| compound | space group | system | method | remark | result |
|---|---|---|---|---|---|
| Zn3K2O4 | C2/c | F on the O site (site 1 of 2), 1 of 16 replaced | r²SCAN | doubtful: the result may have an error that comes from the set-up or the analysis | mean distance from the doped site to its 3 nearest neighbours 2.317 Å |
| PdTe2 | P-3m1 | Se on the Te site, 1 of 36 replaced | r²SCAN | - | mean distance from the doped site to its 3 nearest neighbours 2.603 Å; change in volume per atom -0.451 % |
| TaS2 | R-3m | O on the S site, with 5.56% oxygen | r²SCAN+D3(BJ) | - | mean distance from the doped site to its 3 nearest neighbours 2.099 Å |
| SrNi4O8 | R-3m | B substituting for O (site 1 of 2), 1 in 16 | GGA-PBEsol | doubtful | mean distance from the doped site to its 3 nearest neighbours 1.380 Å; change in volume per atom 3.460 % |
| GaIrO4 | I41md | C on the O site (next to 2 Ga and 1 Ir), with 12.5% carbon | r²SCAN | doubtful: the result may have an error that comes from the set-up or the analysis | mean distance from the doped site to its 3 nearest neighbours 2.099 Å |
| MgP2H10O10 | P-1 | Te on the P site, 1 of 4 replaced | r²SCAN+D3(BJ) | - | mean distance from the doped site to its 3 nearest neighbours 1.884 Å; change in volume per atom 5.698 % |
| mcbirneyite (V2Cu3O8) | - | Cl on the O site (site 2 of 4), 1 of 16 replaced | GGA-PBEsol | - | mean distance from the doped site to its 3 nearest neighbours 2.338 Å; change in volume per atom 30.04 % |
| ordered Sn0.5Ge0.5Se | - | As on the Se site (next to 2 Ge and 1 Sn) in a sheet, 1 of 16 replaced | GGA-PBEsol | doubtful: the result may have an error that comes from the set-up or the analysis | mean distance from the doped site to its 3 nearest neighbours 2.632 Å |
| Sn3O4 | P21/c | Ta on the Sn site (3-fold site), 1 of 12 replaced | r²SCAN+rVV10 | - | mean distance from the doped site to its 3 nearest neighbours 1.875 Å; change in volume per atom 5.374 % |
| rutile GeO2 | P42/mnm | F on the O site, with 25% fluorine | r²SCAN | doubtful | mean distance from the doped site to its 3 nearest neighbours 2.264 Å |
| V4Mn3CaO12 | Im-3 | S on the O site, 1 of 24 replaced | r²SCAN | - | mean distance from the doped site to its 3 nearest neighbours 2.212 Å; change in volume per atom 3.424 % |
| Pt2Hf3Se10 | C2/m | I on the Se site (site 5 of 5), with 5% iodine | r²SCAN+D3(BJ) | doubtful: the cells may differ in a second way, such as a distortion that only some of them made, so their differences needn't come from the stated change | mean distance from the doped site to its 3 nearest neighbours 2.894 Å |
| Pd2BiTe3 | P-3m1 | Mo substituting for Bi, 1 in 6 | r²SCAN | - | mean distance from the doped site to its 3 nearest neighbours 2.756 Å; change in volume per atom 0.313 % |
| AgPd4O8 | C2/m | N on the O site (site 2 of 3), 1 of 16 replaced | r²SCAN | - | mean distance from the doped site to its 3 nearest neighbours 2.009 Å; change in volume per atom 10.45 % |
| MoZrSe4 | - | P on the Se site (next to 2 Mo and 1 Zr) in a sheet, 1 of 24 replaced | r²SCAN | doubtful: the result may have an error that comes from the set-up or the analysis | mean distance from the doped site to its 3 nearest neighbours 2.384 Å |
| Cu7SrO12 | Im-3 | C on the O site, 1 of 24 replaced | r²SCAN | - | mean distance from the doped site to its 3 nearest neighbours 1.749 Å; change in volume per atom 3.156 % |